Relaxed structures from a DFT study of interstitial O near the interface of SiO2 on Si(111)

They can include metastable forms and reference structures, such as a clean host or a free molecule. Learned potentials proposed many of the starting structures, and made any amorphous part.

A periodic cell (H6O86Si182), relaxed in r2SCAN:
274
Lattice="11.5491 0 0 0 13.3358 0 -0.2515 0.7446 30.4363" pbc="T T T"
Si 7.607 0.197 0.629
Si 9.534 3.622 0.556
Si 11.433 0.28 0.673
Si 1.944 3.448 0.724
Si 0.023 6.896 0.711
Si 3.742 6.932 0.718
Si 1.85 10.269 0.699
Si 5.605 10.329 0.693
Si 9.587 10.261 0.662
Si 3.773 0.383 0.756
Si 5.665 3.595 0.791
Si 7.61 6.849 0.824
Si 7.59 9.161 1.332
Si 7.635 2.458 1.373
Si 11.45 2.503 1.426
Si 1.843 12.514 1.411
Si 1.886 5.715 1.463
Si 5.651 5.815 1.548
Si 9.602 5.805 1.464
Si 3.747 9.149 1.51
Si 11.489 9.131 1.47
Si 5.667 12.523 1.489
Si 9.537 12.472 1.462
Si 3.812 2.495 1.726
Si 7.614 9.149 3.733
Si 7.637 2.466 3.764
Si 11.466 2.487 3.801
Si 1.864 5.772 3.822
Si 9.58 5.797 3.817
Si 11.474 9.133 3.82
Si 1.843 12.49 3.787
Si 5.685 12.494 3.841
Si 9.543 12.475 3.814
Si 5.68 5.819 3.878
Si 3.768 9.146 3.853
Si 3.786 2.483 4.014
Si 1.821 1.355 4.634
Si 9.547 1.364 4.59
Si 7.632 4.694 4.572
Si 11.484 4.691 4.625
Si 1.844 8.008 4.599
Si 9.53 8.031 4.574
Si 5.707 8.052 4.614
Si 3.755 11.378 4.617
Si 7.613 11.354 4.58
Si 11.473 11.364 4.586
Si 5.734 1.362 4.652
Si 3.771 4.72 4.684
Si 7.631 4.702 6.932
Si 9.542 8.022 6.945
Si 7.625 11.348 6.942
Si 11.47 11.358 6.943
Si 1.833 1.351 6.99
Si 5.72 1.355 6.994
Si 9.548 1.361 6.95
Si 3.776 4.718 7.002
Si 11.486 4.697 6.971
Si 1.852 8.018 6.955
Si 5.709 8.044 6.973
Si 3.765 11.37 6.979
Si 7.635 0.228 7.741
Si 1.858 3.586 7.748
Si 5.705 3.595 7.721
Si 9.547 3.591 7.717
Si 11.474 6.922 7.749
Si 1.834 10.24 7.738
Si 9.549 10.239 7.734
Si 11.454 0.234 7.756
Si 3.774 0.255 7.773
Si 3.779 6.934 7.769
Si 7.621 6.918 7.76
Si 5.697 10.262 7.761
Si 3.777 0.254 10.142
Si 1.876 3.596 10.087
Si 5.7 3.6 10.056
Si 9.55 3.599 10.06
Si -0.059 6.921 10.114
Si 3.783 6.92 10.12
Si 7.623 6.921 10.132
Si 1.83 10.23 10.094
Si 9.555 10.234 10.095
Si 5.703 10.257 10.122
Si 7.625 13.563 10.087
Si 11.457 13.567 10.11
Si -0.066 2.488 10.793
Si 7.613 2.472 10.784
Si 3.798 2.5 10.893
Si 1.865 5.803 10.917
Si 5.694 5.792 10.914
Si 9.564 5.813 10.878
Si -0.088 9.129 10.941
Si 3.764 9.144 10.877
Si 7.631 9.152 10.917
Si 1.835 12.446 10.873
Si 9.527 12.444 10.897
Si 5.707 12.473 10.924
Si -0.045 2.494 13.111
Si 7.612 2.473 13.104
Si 9.586 5.811 13.228
Si 3.759 9.133 13.22
Si 1.829 12.425 13.22
Si 3.814 2.518 13.255
Si 1.876 5.792 13.289
Si 5.699 5.77 13.283
Si -0.099 9.12 13.326
Si 7.637 9.156 13.288
Si 9.501 12.429 13.256
Si 5.709 12.473 13.293
Si 1.866 1.349 13.836
Si 9.558 1.38 13.784
Si 7.679 4.664 13.946
Si 5.732 1.387 14.021
Si -0.061 4.673 14.035
Si 5.692 8.023 13.951
Si 3.769 11.342 14.015
Si 1.861 8.015 14.067
Si 9.511 7.994 14.126
Si 11.426 11.363 14.07
Si 3.776 4.708 14.202
Si 7.589 11.35 14.197
O 9.547 1.593 15.391
Si 1.873 1.326 16.126
Si 7.733 4.612 16.273
Si 5.688 8.017 16.27
Si 5.725 1.413 16.378
Si -0.022 4.676 16.399
Si 1.868 8.02 16.431
Si 3.747 11.336 16.36
Si 11.361 11.347 16.436
Si 9.473 7.924 16.519
Si 7.549 11.331 16.637
Si 3.788 4.718 16.659
Si 9.591 1.39 17.017
Si 3.779 13.585 17.007
Si 7.453 6.762 17.148
Si 1.772 10.275 17.087
Si 1.828 3.427 17.16
Si 5.826 3.636 17.193
Si -0.057 6.907 17.207
Si 0.09 13.564 17.224
Si 3.845 7.043 17.332
Si 5.562 10.138 17.273
Si 9.482 10.133 17.319
Si 9.641 3.71 17.426
Si 7.526 13.613 17.363
H 3.728 13.625 18.488
O 1.556 2.942 18.732
O 6.93 6.465 18.713
O 1.692 10.369 18.721
O 6.209 3.866 18.8
O 0.725 13.655 18.752
O 4.128 7.452 18.935
O 5.266 9.847 18.894
O 9.817 4.147 19
O 9.543 9.882 18.964
O 7.152 13.758 18.971
Si 1.267 1.598 19.591
Si 0.14 6.919 19.559
Si 6.583 5.188 19.677
Si 4.545 8.74 19.868
H 1.147 5.906 19.951
O 0.623 8.383 20.122
O 8.051 11.646 20.13
O 10.22 6.481 20.184
Si 1.647 9.648 20.156
Si 7.981 13.245 20.245
O 9.467 0.558 20.275
O 2.613 1.128 20.336
Si 9.534 5.006 20.341
Si 8.935 10.326 20.395
O 3.162 9.245 20.538
O 7.932 4.984 20.551
O 0.126 1.915 20.688
O 5.306 5.383 20.668
O 7.99 9.223 21.094
O 5.531 8.494 21.153
O 1.163 10.761 21.217
Si 10.582 0.951 21.389
O 10.112 10.639 21.431
O 4.837 1.399 21.608
O 10.193 4.329 21.631
O 7.266 13.673 21.597
Si 3.237 1.487 21.766
O 11.281 12.934 21.921
Si -0.112 11.328 22.013
Si 6.7 9.174 22.072
O 2.773 2.979 22.202
Si 5.189 5.522 22.278
Si 6.064 0.859 22.499
O 9.963 1.864 22.584
O 1.364 6.799 22.595
O 6.287 10.653 22.6
O 6.624 6.138 22.673
O 3.921 6.43 22.749
Si 10.448 3.391 22.906
O 2.69 13.789 22.895
H 0.575 7.197 22.97
O 5.152 4.109 23.066
O 0.444 3.366 23.281
O 6.648 2.012 23.446
O 5.537 12.995 23.415
O 7.07 8.439 23.491
O 0.03 10.893 23.548
Si 2.008 3.386 23.579
Si 2.541 6.344 23.615
Si 6.027 11.554 23.916
Si 7.009 6.912 24.022
O 2.433 4.821 24.121
Si 6.011 3.297 24.162
O 9.724 4.024 24.191
Si 2.288 0.711 24.452
O 8.421 6.357 24.627
O 2.372 2.299 24.72
O 0.757 13.613 24.675
O 7.23 4.098 24.819
O 4.82 11.012 24.838
H 9.862 13.092 24.843
O 7.342 11.722 24.86
O 2.384 7.187 24.998
Si 0.716 10.602 24.967
O 2.3 10.876 24.963
Si 8.65 4.798 25.085
O 5.777 6.604 25.053
O 0.562 9.037 25.287
O 5.026 2.882 25.369
O 3.309 13.236 25.405
Si 3.547 11.646 25.611
Si 11.101 13.076 25.617
Si 1.471 7.963 26.081
O 0.007 11.568 26.052
Si 7.545 11.983 26.449
O 9.076 4.7 26.64
Si 5.724 6.274 26.643
O 7.519 13.558 26.81
O 10.918 0.66 26.922
Si 5.086 3.265 26.938
O 0.353 7.139 26.944
O 8.951 11.317 26.898
O 5.803 4.716 27.06
O 7.03 7.057 27.139
O 2.474 8.622 27.173
O 3.757 11.425 27.201
O 4.348 6.801 27.272
O 6.371 11.271 27.273
O 3.621 3.328 27.587
O 5.905 2.126 27.727
O 8.47 2.434 27.796
O 10.923 3.172 27.796
O 10.641 9.383 27.784
Si 7.301 1.356 27.943
O 1.549 1.771 27.893
Si 9.41 3.731 27.893
Si -0.051 1.673 28.023
Si 3.755 8.096 28.014
O 4.911 9.219 28.034
Si 5.029 10.828 28.011
O 9.469 7.063 28.068
Si 10.912 7.793 28.057
Si 9.322 10.285 28.084
O 8.077 9.253 28.25
Si 7.972 7.64 28.278
Si 2.672 2.628 28.677
O 9.213 4.45 29.334
O 7.325 14.053 29.426
O 11.071 1.084 29.466
O 0.015 7.608 29.515
O 3.349 7.7 29.514
O 9.486 11.118 29.454
O 5.076 11.354 29.525
O 3.5 1.565 29.591
O 1.962 3.801 29.564
H 1.618 10.962 29.643
H 5.247 4.357 29.746
O 7.278 7.217 29.657

A periodic cell (H6O86Si182), relaxed in r2SCAN:
274
Lattice="11.5491 0 0 0 13.3358 0 -0.2515 0.7446 30.4363" pbc="T T T"
Si 9.536 3.612 0.55
Si 7.6 0.189 0.624
Si 11.428 0.282 0.681
Si 3.771 0.379 0.743
Si 1.951 3.442 0.709
Si 0.027 6.885 0.716
Si 3.742 6.922 0.726
Si 1.851 10.266 0.686
Si 5.612 10.322 0.689
Si 9.588 10.251 0.653
Si 5.67 3.591 0.781
Si 7.613 6.842 0.828
Si 7.595 9.157 1.329
Si 7.637 2.451 1.369
Si 11.456 2.504 1.425
Si 1.842 12.511 1.402
Si 1.89 5.704 1.473
Si 9.604 5.796 1.466
Si 3.747 9.146 1.498
Si 11.493 9.125 1.458
Si 5.663 12.517 1.486
Si 9.532 12.463 1.453
Si 5.653 5.807 1.551
Si 3.817 2.49 1.714
Si 7.622 9.158 3.725
Si 7.64 2.466 3.759
Si 11.471 2.492 3.8
Si 1.871 5.768 3.833
Si 9.583 5.799 3.819
Si 11.479 9.132 3.806
Si 3.772 9.151 3.84
Si 1.846 12.491 3.778
Si 5.687 12.497 3.84
Si 9.544 12.474 3.806
Si 5.683 5.818 3.88
Si 3.792 2.482 4.006
Si 1.826 1.356 4.627
Si 9.551 1.364 4.583
Si 7.635 4.693 4.57
Si 11.486 4.692 4.63
Si 1.851 8.013 4.589
Si 9.535 8.04 4.568
Si 5.715 8.06 4.59
Si 3.757 11.381 4.613
Si 7.616 11.361 4.582
Si 11.475 11.361 4.571
Si 5.74 1.365 4.655
Si 3.781 4.713 4.698
Si 9.552 1.365 6.944
Si 7.636 4.707 6.929
Si 1.862 8.031 6.943
Si 9.546 8.043 6.939
Si 5.723 8.065 6.94
Si 7.63 11.364 6.947
Si 11.475 11.355 6.926
Si 1.838 1.353 6.982
Si 5.728 1.364 7
Si 3.79 4.714 7.022
Si 11.487 4.703 6.975
Si 3.771 11.379 6.975
Si 11.458 0.225 7.732
Si 1.856 3.584 7.749
Si 9.547 3.593 7.718
Si 7.623 6.931 7.734
Si 11.479 6.939 7.727
Si 3.804 6.952 7.728
Si 1.841 10.251 7.737
Si 9.553 10.261 7.747
Si 7.643 0.242 7.758
Si 3.78 0.264 7.772
Si 5.728 3.596 7.752
Si 5.704 10.274 7.758
Si 7.637 0.247 10.113
Si 3.783 0.268 10.141
Si 1.865 3.59 10.088
Si 5.737 3.601 10.099
Si 9.55 3.599 10.061
Si -0.052 6.948 10.081
Si 7.623 6.942 10.098
Si 3.826 6.953 10.065
Si 1.84 10.251 10.097
Si 5.712 10.275 10.121
Si 9.559 10.27 10.119
Si 11.457 13.546 10.079
Si -0.086 2.443 10.768
Si 1.906 5.839 10.801
Si 9.561 5.837 10.824
Si 3.803 2.518 10.881
Si 7.652 2.47 10.879
Si 5.707 5.811 10.908
Si -0.082 9.148 10.931
Si 3.774 9.162 10.875
Si 7.639 9.165 10.911
Si 1.843 12.468 10.885
Si 5.712 12.49 10.932
Si 9.532 12.482 10.954
Si -0.091 2.441 13.08
Si 1.939 5.856 13.135
Si 7.665 2.472 13.232
Si 3.815 2.553 13.232
Si 9.568 5.855 13.163
Si 3.762 9.165 13.224
Si 1.833 12.473 13.241
Si 5.7 5.805 13.282
Si -0.094 9.147 13.312
Si 7.648 9.176 13.281
Si 5.708 12.496 13.303
Si 9.511 12.506 13.339
Si -0.009 4.696 13.674
Si 1.87 1.41 13.854
Si 7.684 4.703 13.944
Si 5.716 1.416 14.023
Si 1.859 8.03 14.036
Si 5.698 8.057 13.955
Si 3.764 11.373 14.036
Si 9.581 1.415 14.114
Si 9.525 8.014 14.124
Si -0.115 11.385 14.071
Si 3.763 4.74 14.175
Si 7.595 11.367 14.192
O 0.218 4.521 15.266
Si 1.89 1.428 16.152
Si 7.729 4.68 16.27
Si 5.691 8.071 16.274
Si 5.709 1.437 16.369
Si 1.882 8.03 16.402
Si 3.725 11.377 16.39
Si 11.376 11.379 16.431
Si 9.607 1.437 16.529
Si 9.477 7.956 16.529
Si 3.79 4.753 16.644
Si 7.549 11.351 16.622
Si 0.027 4.734 16.862
Si 3.767 13.634 17.025
Si 1.759 10.272 17.097
Si 0.066 13.64 17.088
Si 5.825 3.668 17.161
Si 7.446 6.813 17.167
Si 7.602 13.666 17.175
Si -0.044 7.029 17.305
Si 3.856 7.071 17.318
Si 5.548 10.188 17.289
Si 9.491 10.173 17.311
Si 1.904 3.447 17.389
Si 9.584 3.676 17.396
H 3.718 13.686 18.507
O 6.915 6.5 18.724
O 1.615 10.248 18.729
O 0.545 13.775 18.672
O 7.421 0.556 18.804
O 6.168 3.905 18.773
O 1.829 2.852 18.933
O 4.117 7.477 18.923
O 5.232 9.882 18.904
O 9.609 3.85 19.047
O 9.563 9.916 18.958
Si 0.128 6.914 19.62
Si 1.251 1.519 19.65
Si 6.544 5.212 19.669
Si 4.526 8.758 19.87
H 1.164 5.912 19.969
O 7.997 11.669 20.031
O 10.207 6.307 20.082
Si 1.605 9.606 20.201
Si 8.033 13.275 20.151
Si 9.467 4.865 20.314
O 0.563 8.35 20.291
O 2.474 0.814 20.431
Si 8.917 10.385 20.366
O 9.54 13.799 20.354
O 7.875 4.982 20.557
O 3.136 9.226 20.558
O 0.126 1.914 20.74
O 5.263 5.413 20.651
O 5.532 8.508 21.138
O 7.994 9.266 21.075
O 1.142 10.761 21.222
O 10.068 10.761 21.415
O 7.2 13.727 21.423
Si 10.614 0.926 21.462
O 4.76 1.315 21.552
O 10.121 4.249 21.635
Si 3.17 1.323 21.787
Si -0.117 11.336 22.037
O -0.181 12.948 22.015
Si 6.705 9.187 22.054
O 2.694 2.829 22.169
Si 5.148 5.54 22.261
Si 6.047 0.865 22.404
O 1.298 6.76 22.642
O 6.282 10.659 22.59
O 9.961 1.82 22.651
O 6.586 6.138 22.669
O 3.887 6.457 22.733
Si 10.42 3.361 22.934
O 5.087 4.122 23.04
H 0.591 7.285 23.021
O 2.724 13.674 22.994
O 6.628 2.057 23.306
O 0.419 3.377 23.292
O 5.613 13.022 23.392
Si 1.988 3.329 23.547
O 7.081 8.437 23.463
Si 2.519 6.309 23.61
O 0.007 10.829 23.553
Si 6.04 11.569 23.903
O 2.467 4.764 24.043
Si 6.992 6.916 24.008
Si 5.981 3.293 24.096
O 9.707 4.012 24.213
Si 2.286 0.679 24.521
O 8.398 6.348 24.617
O 2.351 2.276 24.72
O 0.752 13.591 24.736
O 7.197 4.094 24.762
O 4.817 11.054 24.818
O 7.354 11.695 24.854
H 9.858 13.049 24.863
O 2.381 7.109 25.02
Si 0.72 10.569 24.968
O 2.297 10.885 24.954
Si 8.611 4.787 25.076
O 5.766 6.631 25.054
O 5.028 2.824 25.314
O 0.598 8.999 25.282
O 3.299 13.235 25.507
Si 3.545 11.637 25.628
Si 11.088 13.031 25.65
Si 1.484 7.918 26.091
O 0 11.518 26.062
Si 7.548 11.95 26.444
O 9.014 4.681 26.638
Si 5.719 6.243 26.633
O 7.518 13.521 26.814
Si 5.069 3.219 26.884
O 8.954 11.284 26.891
O 5.782 4.673 26.999
O 0.358 7.11 26.954
O 10.893 13.94 26.961
O 7.037 6.994 27.151
O 2.492 8.585 27.171
O 3.759 11.354 27.207
O 4.355 6.76 27.294
O 6.373 11.226 27.256
O 3.606 3.287 27.54
O 5.885 2.087 27.686
O 8.446 2.413 27.8
O 10.894 3.151 27.755
O 10.643 9.352 27.785
Si 7.281 1.329 27.934
O 1.526 1.759 27.891
Si 9.382 3.712 27.882
Si -0.074 1.659 28.022
Si 3.764 8.059 28.026
Si 5.042 10.783 28.013
O 9.475 7.031 28.077
Si 10.916 7.763 28.064
O 4.929 9.174 28.059
Si 9.322 10.252 28.077
O 8.078 9.216 28.232
Si 7.975 7.604 28.278
Si 2.664 2.614 28.656
O 9.212 4.428 29.328
O 9.479 11.092 29.444
O 7.294 14.04 29.423
O 11.05 1.106 29.478
O 1.973 3.798 29.547
O 0.022 7.584 29.521
O 3.339 7.672 29.523
O 5.097 11.335 29.518
O 3.494 1.557 29.577
H 1.618 10.962 29.63
H 5.259 4.354 29.735
O 7.282 7.2 29.663

A periodic cell (H6O86Si182), relaxed in HSE06:
274
Lattice="11.5491 0 0 0 13.3358 0 -0.2515 0.7446 30.4363" pbc="T T T"
Si 7.603 0.205 0.647
Si 9.538 3.616 0.561
Si 11.439 0.28 0.689
Si 1.946 3.451 0.746
Si 0.02 6.899 0.719
Si 3.744 6.932 0.724
Si 1.847 10.274 0.723
Si 5.6 10.329 0.701
Si 9.585 10.259 0.677
Si 3.771 0.388 0.782
Si 5.669 3.596 0.82
Si 7.613 6.852 0.84
Si 7.587 9.165 1.349
Si 7.64 2.462 1.396
Si 11.452 2.502 1.441
Si 1.844 12.516 1.435
Si 1.886 5.72 1.468
Si 9.604 5.801 1.473
Si 3.744 9.148 1.521
Si 11.488 9.132 1.486
Si 5.666 12.522 1.5
Si 9.536 12.473 1.467
Si 5.653 5.818 1.561
Si 3.813 2.499 1.747
Si 7.612 9.152 3.745
Si 7.639 2.468 3.78
Si 11.465 2.488 3.812
Si 1.862 5.776 3.826
Si 9.58 5.796 3.823
Si 11.472 9.134 3.832
Si 1.843 12.493 3.804
Si 5.684 12.494 3.85
Si 9.541 12.477 3.819
Si 5.679 5.823 3.888
Si 3.767 9.147 3.862
Si 3.785 2.485 4.032
Si 1.819 1.358 4.646
Si 9.548 1.364 4.6
Si 7.631 4.697 4.579
Si 11.485 4.693 4.63
Si 1.843 8.01 4.605
Si 9.529 8.03 4.58
Si 5.706 8.054 4.623
Si 3.755 11.378 4.625
Si 7.613 11.357 4.587
Si 11.47 11.366 4.593
Si 5.734 1.362 4.659
Si 3.77 4.725 4.689
Si 7.629 4.705 6.935
Si 9.539 8.022 6.947
Si 7.623 11.35 6.945
Si 11.467 11.36 6.947
Si 1.831 1.354 6.997
Si 5.718 1.356 6.997
Si 9.547 1.363 6.956
Si 3.773 4.722 7.004
Si 11.485 4.7 6.974
Si 1.849 8.019 6.958
Si 5.707 8.047 6.978
Si 3.764 11.371 6.984
Si 7.633 0.229 7.741
Si 1.857 3.589 7.748
Si 5.703 3.597 7.717
Si 9.545 3.594 7.717
Si 11.472 6.924 7.749
Si 1.831 10.241 7.737
Si 9.547 10.24 7.733
Si 11.453 0.235 7.758
Si 3.772 0.257 7.773
Si 3.777 6.937 7.769
Si 7.619 6.919 7.761
Si 5.697 10.264 7.762
Si 5.696 3.602 10.049
Si 3.773 0.255 10.138
Si 1.874 3.597 10.083
Si 9.547 3.601 10.057
Si -0.062 6.922 10.11
Si 3.78 6.922 10.117
Si 7.621 6.921 10.128
Si 1.826 10.231 10.09
Si 9.552 10.234 10.09
Si 5.701 10.259 10.119
Si 7.623 13.564 10.084
Si 11.454 13.568 10.107
Si -0.068 2.49 10.784
Si 7.609 2.474 10.775
Si 3.796 2.501 10.885
Si 1.862 5.804 10.909
Si 5.691 5.792 10.906
Si 9.561 5.814 10.874
Si -0.091 9.129 10.935
Si 3.761 9.145 10.869
Si 7.629 9.152 10.909
Si 1.833 12.447 10.866
Si 9.524 12.444 10.888
Si 5.704 12.475 10.917
Si -0.047 2.495 13.099
Si 7.607 2.473 13.092
Si 3.813 2.519 13.243
Si 9.582 5.812 13.222
Si 3.755 9.133 13.209
Si 1.826 12.424 13.211
Si 9.498 12.427 13.242
Si 1.873 5.791 13.277
Si 5.695 5.769 13.271
Si -0.103 9.118 13.316
Si 7.634 9.154 13.275
Si 5.704 12.475 13.282
Si 1.864 1.35 13.818
Si 9.554 1.379 13.764
Si 7.674 4.663 13.933
Si 5.688 8.022 13.934
Si 5.729 1.388 14.011
Si -0.063 4.673 14.022
Si 3.766 11.341 14.001
Si 1.858 8.013 14.052
Si 9.508 7.994 14.119
Si 11.422 11.361 14.056
Si 3.772 4.708 14.188
Si 7.584 11.348 14.175
O 9.54 1.596 15.368
Si 1.875 1.327 16.106
Si 5.685 8.015 16.249
Si 7.727 4.611 16.258
Si 3.741 11.334 16.343
Si 5.724 1.411 16.368
Si -0.025 4.674 16.384
Si 1.864 8.017 16.411
Si 11.357 11.346 16.42
Si 9.469 7.925 16.512
Si 3.783 4.72 16.638
Si 7.541 11.329 16.605
Si 9.59 1.388 16.99
Si 3.778 13.583 16.986
Si 1.826 3.425 17.144
Si 7.447 6.759 17.132
Si 1.767 10.271 17.066
Si 5.819 3.638 17.178
Si -0.058 6.903 17.192
Si 5.558 10.136 17.249
Si 0.092 13.567 17.196
Si 3.843 7.044 17.31
Si 9.471 10.139 17.303
Si 7.529 13.605 17.339
Si 9.636 3.705 17.402
H 3.722 13.621 18.466
O 1.56 2.936 18.713
O 6.919 6.46 18.691
O 1.687 10.354 18.697
O 0.728 13.659 18.72
O 6.189 3.873 18.783
O 4.131 7.456 18.909
O 5.271 9.842 18.867
O 9.513 9.916 18.948
O 7.168 13.733 18.947
O 9.808 4.138 18.975
Si 0.154 6.901 19.542
Si 1.273 1.591 19.569
Si 6.576 5.188 19.662
Si 4.552 8.741 19.844
H 1.168 5.895 19.927
O 0.637 8.366 20.096
Si 1.651 9.636 20.131
O 10.241 6.454 20.17
O 8.047 11.657 20.184
Si 7.982 13.255 20.241
O 9.47 0.557 20.259
O 2.618 1.125 20.315
Si 9.533 4.992 20.318
Si 8.929 10.329 20.396
O 7.931 4.989 20.521
O 3.169 9.246 20.509
O 0.135 1.891 20.672
O 5.312 5.377 20.67
O 5.534 8.498 21.132
O 7.989 9.218 21.082
O 1.165 10.744 21.192
Si 10.589 0.933 21.37
O 10.123 10.602 21.421
O 4.824 1.399 21.612
O 10.168 4.299 21.61
O 7.263 13.739 21.569
Si 3.225 1.482 21.752
O 11.271 12.906 21.895
Si -0.107 11.304 21.995
Si 6.705 9.155 22.064
O 2.755 2.971 22.186
Si 5.191 5.503 22.28
Si 6.054 0.858 22.492
O 9.978 1.841 22.57
O 1.38 6.81 22.589
O 6.293 10.619 22.622
O 6.626 6.107 22.681
O 3.928 6.412 22.762
Si 10.437 3.373 22.888
O 2.673 13.785 22.877
H 0.596 7.217 22.956
O 5.151 4.091 23.065
O 0.431 3.374 23.261
O 5.548 12.963 23.371
O 6.613 1.987 23.48
O 7.091 8.406 23.467
O 0.051 10.875 23.528
Si 1.991 3.38 23.56
Si 2.541 6.336 23.614
Si 6.029 11.54 23.918
Si 7.022 6.89 24.019
O 2.417 4.811 24.103
Si 5.997 3.289 24.176
O 9.707 3.995 24.173
Si 2.279 0.704 24.435
O 8.428 6.328 24.627
O 2.352 2.291 24.697
O 0.756 13.597 24.672
O 7.225 4.079 24.826
O 4.816 11.018 24.839
O 7.331 11.727 24.875
H 9.857 13.116 24.868
O 2.369 7.163 25.003
Si 0.719 10.591 24.955
O 2.299 10.875 24.975
Si 8.65 4.77 25.082
O 5.798 6.608 25.061
O 0.57 9.028 25.278
O 5.005 2.906 25.386
O 3.308 13.237 25.382
Si 3.545 11.653 25.61
Si 11.107 13.068 25.624
O -0.009 11.55 26.03
Si 1.463 7.949 26.081
Si 7.532 11.979 26.464
O 9.089 4.669 26.633
Si 5.729 6.282 26.649
O 7.502 13.548 26.837
O 0.339 7.143 26.948
O 8.937 11.316 26.917
O 10.963 13.969 26.944
Si 5.085 3.28 26.953
O 5.803 4.728 27.071
O 7.029 7.062 27.158
O 2.462 8.601 27.178
O 3.756 11.449 27.201
O 4.353 6.811 27.268
O 6.361 11.263 27.282
O 3.632 3.342 27.623
O 5.912 2.139 27.726
O 8.479 2.417 27.797
O 10.928 3.15 27.799
O 10.63 9.382 27.788
O 1.566 1.783 27.914
Si 9.418 3.71 27.895
Si 7.296 1.359 27.956
Si -0.03 1.661 28.038
Si 3.748 8.092 28.017
O 4.883 9.23 28.029
Si 5.015 10.834 28.016
O 9.465 7.063 28.075
Si 10.903 7.795 28.063
Si 9.315 10.282 28.096
Si 7.973 7.642 28.292
O 8.075 9.251 28.261
Si 2.68 2.638 28.705
O 9.223 4.423 29.339
O 7.312 0.744 29.446
O 11.098 1.082 29.484
O -0.001 7.617 29.524
O 3.362 7.696 29.52
O 9.484 11.103 29.471
O 5.07 11.344 29.534
O 3.498 1.573 29.621
O 1.968 3.807 29.59
O 7.29 7.225 29.675
H 1.612 10.976 29.668
H 5.261 4.354 29.777
